First-principles data

With DFT (PBE), we obtain for an aluminum-on-beryllium substitution (4-fold site) in Be2 Ca1 Ge2 (#67) (1 in 12) a lattice parameter a of 5.777 Å, a cell length b of 5.751 Å, a cell parameter along the c axis of 9.942 Å, a mean dopant–neighbour distance over the 4 closest atoms of 2.525 Å and a relative change in mean atomic volume of 2.252 %.
With DFT (PBEsol), we obtain for a (001)-oriented surface of lautite (CuAsS) (10.7 Å film) a surface energy per unit area of 1.1 J/m2.
With DFT (PBEsol), we obtain for the (10-10) C3 Ta2 Ti1 surface (#164) (5.4 Å film) a surface energy per unit area of 4.2 J/m2.
With DFT (PBEsol), we obtain for Mn2InB2 (Cmmm) a lattice parameter a of 2.861 Å, a cell length b of 12.41 Å, a cell parameter along the c axis of 2.864 Å, a crystallographic density D_x of 8.048 g/cc, an average nearest-neighbor distance ⟨d_NN⟩ of 2.060 Å and a shortest interatomic distance of 1.730 Å.
With DFT (PBE), we obtain for the (001) Si2 Ta1 surface (#70) (6.5 Å film) a surface energy per unit area of 2.3 J/m2.
Calculations on Si3Ge2Sn (P3m1) with DFT (PBEsol) (remark: doubtful) yield a shear modulus (VRH average) of 42.85 GPa, a VRH-averaged elastic modulus E of 107.3 GPa, a C11 of 129.9 GPa, a C12 of 50.28 GPa, a C13 of 33.78 GPa and a C33 of 153.8 GPa.
With DFT-LDA, we obtain for the (10-10) surface of InAlAs2 (P-3m1) (13.3 Å film) a work function Φ of 5.1 eV.
With HSE06@PBE, we obtain for the (0001) surface of β-Ge3N4 (P63/m) (4.6 Å film) a computed minimum direct band gap of 1.597 eV.
With rVV10, we obtain for Ge1 S4 Sn1 (#88) an average volume per atom of 24 Å^3/atom.
Calculations on neutral antisite aluminum on the gallium sublattice (next to 3 As and 1 Sb) in Al2 As1 Ga1 Sb2 (#6) (24-atom cell) with HSE06@PBE yield a computed largest energy gap near the Fermi level of 1.130 eV and a computed E_gap (HOMO-LUMO) of 1.130 eV.
Calculations on a (0001)-oriented film of Ru (about 11 Å thick) with r2SCAN+rVV10 yield a work function Φ of 5.0 eV.
With r2SCAN meta-GGA, we obtain for the (010) Ge1 Sb2 Sn1 Te5 surface (#8) (9.3 Å film) a surface energy per unit area of 0.2 J/m2.